Simulation summary

Rh$_5$V$_4$ (I4/mmm) / r2SCAN meta-GGA / near-Fermi-level density of states (DOS, window half-width ≈ 0.2 eV): 1.150 states/eV per atom
(100) AsNiTi$_2$ surface (P2$_1$/m), 9.3 Å slab / r2SCAN+rVV10 / near-Fermi-level density of states (DOS, window half-width ≈ 0.2 eV): 0.881 states/eV per atom
AlPt$_5$ (C2/m) / rev-vdW-DF2 / near-Fermi-level density of states (DOS, window half-width ≈ 0.2 eV): 0.819 states/eV per atom
(10-10) Ba$_2$InPt$_4$Sn surface (P-3m1), 12.0 Å slab / DFT (PBEsol) / near-Fermi-level density of states (DOS, window half-width ≈ 0.2 eV): 0.566 states/eV per atom
W2GeSi3 (P21/m), (100) surface, 9.1 Å film / r2SCAN+SOC / near-Fermi-level density of states (DOS, window half-width ≈ 0.2 eV): 0.413 states/eV per atom
(110) Ir$_5$Ru surface (P4/mmm), 7.6 Å slab / mBEEF / near-Fermi-level density of states (DOS, window half-width ≈ 0.2 eV): 1.303 states/eV per atom
PdNiSn4 (P21/c), (010) surface, 3.5 Å film / r2SCAN+rVV10 / near-Fermi-level density of states (DOS, window half-width ≈ 0.2 eV): 0.699 states/eV per atom
(110) RuZnZr$_2$ surface (P4/mmm), 9.2 Å slab / TASK / near-Fermi-level density of states (DOS, window half-width ≈ 0.2 eV): 0.496 states/eV per atom
(100) Si$_2$TaZr$_2$ surface (P4/mbm), 10.2 Å slab / r2SCAN meta-GGA / near-Fermi-level density of states (DOS, window half-width ≈ 0.2 eV): 0.803 states/eV per atom
(10-11) Cd$_2$Th surface (P6/mmm), 8.0 Å slab / DFT (PBEsol) / near-Fermi-level density of states (DOS, window half-width ≈ 0.2 eV): 0.922 states/eV per atom
(10-11) Pd$_4$W surface (R-3m), 4.8 Å slab / r2SCAN meta-GGA / near-Fermi-level density of states (DOS, window half-width ≈ 0.2 eV): 1.198 states/eV per atom
NbCrN (P4/nmm), (110) surface, 10.6 Å film / DFT (PBEsol) / near-Fermi-level density of states (DOS, window half-width ≈ 0.2 eV): 0.478 states/eV per atom
GaRhZn$_2$ (P2$_1$/m) / DFT (PBEsol) / near-Fermi-level density of states (DOS, window half-width ≈ 0.2 eV): 0.378 states/eV per atom
CaIrGa3 (I4mm), (100) surface, 8.4 Å film / HSE06 hybrid DFT / near-Fermi-level density of states (DOS, window half-width ≈ 0.2 eV): 0.435 states/eV per atom
(110) AgW surface (Cmme), 10.3 Å slab / HSE06 hybrid DFT / near-Fermi-level density of states (DOS, window half-width ≈ 0.2 eV): 0.423 states/eV per atom
AuCuNi$_3$Sn$_2$ (Cm) / r2SCAN meta-GGA / near-Fermi-level density of states (DOS, window half-width ≈ 0.2 eV): 0.587 states/eV per atom